Calculated properties

Within r2SCAN with independent particles and G0W0's gap, Mg3P2 (P-3m1) is found to have a variation of the optical absorption onset with polarisation of 0.50 eV, an ε_∞ (IPA) of 7.62, a photovoltaic efficiency limit for an absorber thickness of 500 nm of 2.2 % and an optical absorption coefficient α at 589 nm of 0.00 per μm.
Within AMSET without the carriers' screening of phonons (r2SCAN's bands fitted to HSE06's, with spin-orbit coupling), BiGa2Ge4SbTe12 (P1) (temperature: 600, bands: hse06, carriers: holes, doping: 19) is found to have a relative contribution of polar optical phonons to hole scattering in the pure crystal at 600 K of 84 %, an inverse hole lifetime due to polar phonons in the impurity-free crystal at 600 K of 178.7 per ps, an AMSET electrical conductivity at 600 K for a hole concentration of 10¹⁹ cm⁻³ of 8 S/cm and a thermoelectric power from AMSET for 10¹⁹ holes/cm³ at 600 K of 497 μV/K.
Within HSE, CaYbSe2 (R-3m) is found to have a formation energy per atom of -2.19 eV atom⁻¹.
Mg2IrTcO6 (P1) was studied in r²SCAN, where its magnetic moment per atom equals 0.20 μB/atom.
La2NiZnP4 (I-42d) was studied in r²SCAN, where its calculated density equals 5.64 g/cm^3, its cohesive energy equals 4.46 eV atom⁻¹ and its D(E_F) equals 0.229 per eV per atom.
MoReS3Cl (P-1) was studied in r2SCAN+rVV10, where its calculated density equals 6.04 g/cm^3, its decomposition energy (negative if stable) equals 37 meV atom⁻¹ and its cohesive energy equals 4.91 eV atom⁻¹.
AlSiAs (P3m1) (temperature: 300) was studied in Boltzmann equation in r2SCAN, where its average lattice thermal conductivity at 300 K (r2SCAN) equals 63.3 W/(m·K), its smallest eigenvalue of the κ_L tensor at 300 K (r2SCAN-BTE) equals 49.36 W/(m·K), its highest-to-lowest directional ratio of lattice thermal conductivity κ_l at 300 K obtained by solving the BTE with r2SCAN force constants equals 1.42, its mean relative spectral width of the phonon modes at 300 K from Boltzmann transport theory at the r²SCAN level equals 0.32 % and its wave-like tunneling fraction of the lattice thermal conductivity at 300 K from the Boltzmann transport equation with r2SCAN equals 0.28 %.
Within r²SCAN, ScTi2W2MoC6 (R3m) is found to have a formation energy per atom of -0.54 eV atom⁻¹.
AgBi5S8 (C2/m) was studied in r²SCAN, where its bulk elastic modulus equals 41 GPa.
Zn4PtO5 (P4_2/mmc) was studied in r²SCAN, where its V/N equals 12.0 Å³ per atom.
Within r²SCAN, KZnAlS3 (Cc) is found to have a formation energy per atom of -1.27 eV atom⁻¹.
Within r²SCAN, NaCaTa2O6 (Pmn21) is found to have a lowest of the three principal plasma energies of 3.53 eV, an intermediate-to-maximum principal plasma frequency ratio of 0.99, an integrated solar absorptance A_sol of an optically flat surface of 54 %, a luminous transmittance in daylight (10 nm film) of 97 %, a negative of the ratio of the real to the imaginary part of the permittivity at 633 nm of 0.00 and an optical reflectance for 633 nm light of 3 %.